LuTe (No. 194) by PBEsol → lattice parameter a 4.000 Å, lattice constant c 7.638 Å, theoretical density 9.497 g/cm^3, average distance from each atom to its closest neighbor 2.996 Å, shortest interatomic distance 2.996 Å
SiGe5C6 (P31m), Al substituting for Ge (site 2 of 3), 6.67% Al by r²SCAN → lattice parameter a 5.508 Å, lattice constant c 5.515 Å, average bond length at the dopant site (3 nearest neighbors) 2.000 Å, per-atom volume change ΔV/V$_0$ 0.147 %